Computed values

crystal & space group & theory & remark & formation energy per atom [eV atom⁻¹] \\
\hline
CoPtRu2Si5 & P3m1 & DFT-r2SCAN & - & -0.29 \\
Y2Ni3TlGe4 & P-4m2 & BEEF-vdW & doubtful: it includes the strain energy of another functional's geometry & -0.42 \\
Ti3MoZn2 & Cmmm & SevenNet-l3i5 (machine-learned potential) & - & -0.21 \\
C$_2$H$_4$N$_2$NiS$_4$ & P2$_1$/c & r2SCAN+rVV10 & doubtful: it includes the strain energy of another functional's geometry & -0.20 \\
Ag12Al5Ga & P-62m & DFT-r2SCAN & - & -0.05 \\
CrAu$_5$ intermetallic & C2/m & DFT-PBEsol & - & 0.05 \\
barium platinum nickel oxide Ba$_2$PtNiO$_6$ & Fm$\bar{3}$m & DFT (LDA) & doubtful: it includes the strain energy of another functional's geometry & -1.83 \\
SbGaO$_2$S & P4mm & MACE-MPA-0 (machine-learned potential) & - & -1.28 \\
W2PdPtNi2 & P4mm & RPA@PBEsol & doubtful: it includes the strain energy of another functional's geometry & -0.02 \\
iron germanide Fe$_9$Ge & C2/m & DFT-r2SCAN & doubtful: it includes the strain energy of another functional's geometry & -0.04 \\
SrLi$_2$SiTe$_4$ & P$\bar{4}$2$_1$m & PET-OMAD-S (machine-learned potential) & - & -0.58 \\
SrCuBi intermetallic & P4/nmm & DFT-PBEsol & - & -0.49 \\
La4AsTe3 & R-3m & PET-OMat-S (machine-learned potential) & - & -1.62 \\
LaZr2Ge & Cmcm & DFT-HSE06 & - & -0.55 \\
Ni$_2$CuSn intermetallic & P4/mmm & r2SCAN+rVV10 & - & -0.10 \\
TaCu$_3$ intermetallic & Fm$\bar{3}$m & r2SCAN+SOC & - & 0.11 \\